Simulation summary

## Ta₃In₂Se₆ [R32]
DFT (r2SCAN) results
remark: metallic, and in good metals electrons carry most of the heat
Pugh ratio (K/G): 1.18
speed of sound (longitudinal): 2.82 km/s
transverse elastic wave velocity vt: 1.78 km/s
Debye sound velocity vD: 1.96 km/s
ΘD: 200 K
minimum lattice thermal conductivity κ_min: 0.42 W/(m·K)

## AlInMgO₄ [P4₁22]
r2SCAN shifted to the HSE06 gap results
optical absorption edge at 1 μm⁻¹ (direct transitions only): 4.17 eV
calculated energy difference ΔE (absorption onset minus band gap): 0.01 eV
optical absorption edge at 10 μm⁻¹ (direct transitions only): 4.68 eV
α at 589 nm (direct transitions only): 0.00 per μm
theoretical maximum power conversion efficiency of a 0.5 μm thick solar cell from direct absorption: 0.0 %